Computed values

## orthorhombic YCuHfS<sub>4</sub> in No. 74, keeping the ScCuHfS<sub>4</sub> lattice
r2SCAN meta-GGA results
mean distance to the nearest neighbour: 2.351 Å
mean distance from the Y site to its 6 nearest neighbours: 2.653 Å

## tetragonal AgZnAsO<sub>4</sub> in No. 82, ε<sub>biax</sub> = +1.5% in the (001) plane, all other strains zero
r2SCAN meta-GGA results
mean distance to the nearest neighbour: 1.838 Å

## orthorhombic ReIr<sub>5</sub> in No. 65, ε<sub>biax</sub> = +3% in the (001) plane, all other strains zero
r2SCAN meta-GGA results
mean distance to the nearest neighbour: 2.718 Å
shortest distance from Ir to its first shell of neighbours: 2.696 Å
longest distance from Ir to its first shell of neighbours: 2.937 Å

## orthorhombic Co<sub>2</sub>N in No. 58, shear strain of +5.4% between the [010] and [100] directions
r2SCAN meta-GGA results
mean distance to the nearest neighbour: 1.853 Å
shortest distance from N to its first shell of neighbours: 1.819 Å
longest distance from N to its first shell of neighbours: 1.906 Å

## hexagonal TiS in No. 187, shear strain of +0.75% between the [1-100] and [0001] directions
r2SCAN meta-GGA results
mean distance to the nearest neighbour: 2.468 Å
shortest distance from S to its first shell of neighbours: 2.468 Å
longest distance from S to its first shell of neighbours: 2.486 Å

## triclinic Pt<sub>2</sub>IBr<sub>3</sub> in No. 1, ε<sub>biax</sub> = -3% in the (001) plane, all other strains zero
r2SCAN meta-GGA results
mean distance to the nearest neighbour: 2.468 Å
shortest distance from I to its first shell of neighbours: 2.565 Å
longest distance from I to its first shell of neighbours: 2.614 Å

## MgZn2S2Se in P3m1, +1% biaxial strain in the (0001) plane, other dimensions held
DFT (PBEsol) results
mean distance to the nearest neighbour: 2.367 Å
shortest distance from Se to its first shell of neighbours: 2.444 Å
longest distance from Se to its first shell of neighbours: 2.589 Å

## orthorhombic TaTiMo<sub>2</sub> in No. 65, keeping the TaWMo<sub>2</sub> lattice
r2SCAN meta-GGA results
mean distance to the nearest neighbour: 2.734 Å
mean distance from the Ti site to its 8 nearest neighbours: 2.747 Å